* V2Sc3Si3 (space group P6_3/mcm): PBE density 4.07 g/cm³, energy above competing phases 26 meV/atom, cohesive energy 5.28 eV/atom, states at Fermi level 0.69 per eV per atom
* SnIn2Sc (space group I4/mmm), no spin: r2SCAN density 7.09 g/cm³, cohesive energy 3.38 eV/atom, states at Fermi level 0.32 per eV per atom
* Pd2NiH (space group P-3m1): r2SCAN density 10.32 g/cm³, energy above competing phases 90 meV/atom, cohesive energy 3.77 eV/atom, states at Fermi level 0.58 per eV per atom
* Al4CaNa (space group P6_3mc): r2SCAN density 2.27 g/cm³, cohesive energy 3.08 eV/atom, states at Fermi level 0.52 per eV per atom